SnO (tin oxide), nanosheet, εyy = +2.4%, other strain components zero, y in-plane and ⊥ shortest lattice vector by DFT (PBEsol) -> ionization energy 5.43 eV